When HfMo3N4 in Cmmm is calculated with SevenNet-0 (machine-learned potential) (remark: doubtful: it relaxed to a cell whose proportions differ from the given one's by over 8%), the softest optical mode frequency at q = 0 (negative if unstable) is -239.8 cm^-1.

We ran PBEsol on GaInAsSb in R3m and found that its softest optical mode frequency at q = 0 (negative if unstable) is 41.58 cm^-1.

When MoWN2 in C2/m is calculated with MACE-MPA-0 (machine-learned potential), the softest optical mode frequency at q = 0 (negative if unstable) is 114.2 cm^-1.

When niobium phosphide in I41md is calculated with SevenNet-0 (machine-learned potential), the softest optical mode frequency at q = 0 (negative if unstable) is 128.4 cm^-1.

We ran rev-vdW-DF2 on Pb4S2SeTe in Pmm2 and found that its softest optical mode frequency at q = 0 (negative if unstable) is -54.55 cm^-1.

We ran MACE-MPA-0 (machine-learned potential) on WTi2HfO8 in Imm2 and found that its softest optical mode frequency at q = 0 (negative if unstable) is 50.92 cm^-1.

When SnGeSi2O8 in Immm is calculated with PBE, the softest optical mode frequency at q = 0 (negative if unstable) is 133.6 cm^-1.

We ran PBE on Pb2SSe in R-3m and found that its softest optical mode frequency at q = 0 (negative if unstable) is 42.14 cm^-1.

When YLu in R-3m is calculated with SevenNet-l3i5 (machine-learned potential), the softest optical mode frequency at q = 0 (negative if unstable) is 57.75 cm^-1.

We ran GFN1-xTB (tight binding) on SnGe in C2/m and found that its softest optical mode frequency at q = 0 (negative if unstable) is 16.69 cm^-1.

We ran rVV10 on SnGeSeTe in R3m and found that its softest optical mode frequency at q = 0 (negative if unstable) is 57.82 cm^-1.

We ran PET-OMat-S (machine-learned potential) on Cu2NiIn in F-43m and found that its softest optical mode frequency at q = 0 (negative if unstable) is 140.3 cm^-1.

We ran PBEsol on ZnMgO2 in Cm (+1.5% biaxial strain in the (001) plane) and found that its softest optical mode frequency at q = 0 (negative if unstable) is 108.1 cm^-1, its direction-averaged optical dielectric constant is 3.771 and its directionally averaged long-wavelength refractive index is 1.942.

When As2Se5 in Fdd2 is calculated with rev-vdW-DF2 (remark: doubtful: it relaxed to a cell whose proportions differ from the given one's by over 8%), the softest optical mode frequency at q = 0 (negative if unstable) is 13.68 cm^-1.

When Bi2O2Se in I4/mmm (+0.75% uniaxial strain along [001]) is calculated with PET-OMat-S (machine-learned potential), the softest optical mode frequency at q = 0 (negative if unstable) is 16.53 cm^-1.

We ran GFN1-xTB (tight binding) on Al2PAs in R3m (-2.4% biaxial strain in the (0001) plane) and found that its softest optical mode frequency at q = 0 (negative if unstable) is 62.14 cm^-1.

When SnPbSi6 in R3m (on the lattice of SnGeSi6) is calculated with PET-OMAD-S (machine-learned potential), the softest optical mode frequency at q = 0 (negative if unstable) is 27.36 cm^-1.

We ran r²SCAN on thorium monosilicide in P63/mmc (-3% uniaxial strain along [0001]) and found that its softest optical mode frequency at q = 0 (negative if unstable) is 29.77 cm^-1.

We ran SevenNet-l3i5 (machine-learned potential) on GaLiSTe in P3m1 and found that its softest optical mode frequency at q = 0 (negative if unstable) is -57.47 cm^-1.

When β-gallium selenide (-1% biaxial strain in the (0001) plane) is calculated with PBE+D3(BJ), the softest optical mode frequency at q = 0 (negative if unstable) is 22.56 cm^-1.

We ran PET-OMat-S (machine-learned potential) on ZnHgS2 in P3m1 (on the lattice of CdHgS2) and found that its softest optical mode frequency at q = 0 (negative if unstable) is 43.21 cm^-1.

When In2Sc2YN5 in Imm2 is calculated with PBEsol, the softest optical mode frequency at q = 0 (negative if unstable) is 100.5 cm^-1.

When MnCdS2 in P3m1 (on the lattice of CdMnSe2) is calculated with PBE, the softest optical mode frequency at q = 0 (negative if unstable) is 63.40 cm^-1.

When C15 BiAu2 (at 1.5 GPa) is calculated with PET-OMAD-S (machine-learned potential), the softest optical mode frequency at q = 0 (negative if unstable) is 18.69 cm^-1.